compound, space group, system, theory, remark, result
LaAuZn2, Cmcm, "(0 0 1) surface, 13.5 Å slab", DFT-PBEsol, -, work function 3.93 eV
Y2NiZn7, P-4m2, "neutral zinc vacancy (V_Zn) (site 5 of 5), 30-atom supercell", DFT (LDA), -, density of states within about 0.4 eV of the Fermi level 0.611 states/eV per atom
Ho2SbO2, I4/mmm, "(100) surface, 3.8 Å film", hybrid DFT (HSE06), -, calculated band gap 0.00 eV
PbGe2F6, C2/m, "neutral interstitial lead (Pb_i), 36-atom supercell", DFT (r2SCAN), -, largest shift of a host atom 1.045 Å
Zn4Al, R-3m, "(0001) surface, 10.9 Å slab", DFT (LDA), -, work function 4.47 eV
La6ZrO12, R-3, "neutral interstitial lanthanum (La_i), 38-atom supercell", DFT-PBEsol, -, density of states within about 0.4 eV of the Fermi level 0.719 states/eV per atom
PtAg5, P4/mmm, -, hybrid DFT (HSE06), -, calculated band gap 0.00 eV
Zn5SSe2Te2, I-4m2, -, hybrid DFT (HSE06), -, calculated smallest direct gap 1.990 eV
La3FeGa3Ge2, P-62m, "(10-10) surface, 18.5 Å slab", N12, -, density of states within about 0.2 eV of the Fermi level 0.498 states/eV per atom
FeIr4Zn, -, "slab cut parallel to the (110) plane, approximately 8 Å thick, with Mn on the outermost Fe sites", DFT (LDA), -, density of states within about 0.2 eV of the Fermi level 1.165 states/eV per atom; spin polarisation near the Fermi level 5.20 %; largest spin moment on one atom 3.257 μB
Sr2PdCuAs4, Amm2, "(0 1 0) surface, 11.0 Å slab", DFT-PBEsol, -, calculated band gap 0.00 eV
Au5Al, P-62m, "(10-10) surface, 17.2 Å slab", HSE12s, -, density of states within about 0.2 eV of the Fermi level 0.283 states/eV per atom
RhAuCu4, F-43m, "neutral rhodium vacancy (V_Rh), 24-atom supercell", DFT (r2SCAN), -, mean outward shift of the defect site's first shell of neighbours -0.008 Å; largest shift of a host atom 0.105 Å
Mo2Zn, P-3m1, "(10-10) surface, 7.7 Å slab", DFT-PBEsol, -, work function 3.92 eV
YScCuS2Te2O14, P1, -, hybrid DFT (HSE06), -, calculated band gap 4.05 eV
ZrSnS2Te2, Pm, "two-dimensional crystal, number of layers: 5", r2SCAN+D3(BJ), -, density of states within about 0.2 eV of the Fermi level 0.248 states/eV per atom
HfPt7, I4/mmm, -, DFT-PBEsol, -, elastic constant C33 357.4 GPa; elastic constant C44 111.1 GPa; Poisson's ratio (Hill average) 0.351; longitudinal speed of sound in a polycrystal 4.307 km/s; transverse speed of sound in a polycrystal 2.061 km/s; elastic Debye temperature 277.0 K
Mg3Ga, P-6m2, "neutral gallium vacancy (V_Ga), 48-atom cell, Mg-rich growth conditions", SevenNet-0 (machine-learned potential), -, defect formation energy 0.33 eV
Ta6VFe, I4/mmm, "(1 0 0) surface, 6.7 Å slab", DFT-PBEsol, doubtful, density of states within about 0.2 eV of the Fermi level 1.237 states/eV per atom
Fe3Co3Ni4, P3m1, "copper incorporated on the nickel sublattice (Cu_Ni) (next to 3 Fe and 9 Ni), 25% Cu doping", HLE17, -, density of states within about 0.4 eV of the Fermi level 0.858 states/eV per atom; spin polarisation near the Fermi level -73.31 %; net spin moment of the cell 14.72 μB; largest spin moment on one atom 2.752 μB
Pt2B, P63/mmc, "vanadium incorporated on the platinum sublattice, 1 out of 16", DFT-PBEsol, -, spin polarisation near the Fermi level 11.26 %
Ti6CoRu7Al2, C2, -, DFT-PBEsol, -, longitudinal speed of sound in a polycrystal 6.742 km/s; transverse speed of sound in a polycrystal 3.705 km/s; elastic Debye temperature 513.7 K
Ba2Zn4AlSn3, C222, "nickel incorporated on the zinc sublattice (Ni_Zn) (site 2 of 3), 1 out of 12", DFT (r2SCAN), -, substitution energy 0.48 eV
CoAu5, -, "slab cut parallel to the (101) plane, film thickness ~11 Å, {331}-oriented with respect to the parent cubic axes, Zn in place of the outermost Au", hybrid DFT (HSE06), doubtful, work function 4.37 eV
YCuS2, P212121, "(0 0 1) surface, 6.2 Å slab", HISS, -, electron affinity 3.66 eV
MgYSc2O, P4/mmm, "neutral interstitial scandium (Sc_i), 30-atom supercell, referenced to the pure elements", DFT (r2SCAN), -, defect formation energy 3.97 eV
BaSr3S4, P63/mmc, -, hybrid DFT (HSE06), -, energy of mixing from BaS and SrS in the P63/mmc structure 21.21 meV/atom
CsBH4, F-43m, "(0 0 1) surface, 7.2 Å slab", DFT-PBEsol, -, surface energy 0.09 J/m2
Cd5S2Se3, R3m, "(11-20) surface, 8.5 Å slab", DFT (r2SCAN), -, surface energy 0.38 J/m2
Sn2Ge2BSi7, Cm, two widely spaced dopants, DFT (r2SCAN), -, lattice constant a 13.49 Å; lattice constant b 7.776 Å; lattice constant c 11.79 Å; shortest distance between the two B atoms 4.211 Å
HfTa5N6, P-3m1, "neutral nitrogen vacancy (V_N) (site 1 of 3), 48-atom supercell", DFT-PBEsol, -, density of states within about 0.4 eV of the Fermi level 0.323 states/eV per atom
RuBiAs, P21/c, "(0 0 1) surface, 9.0 Å slab", r2SCAN+SOC, -, density of states within about 0.2 eV of the Fermi level 0.611 states/eV per atom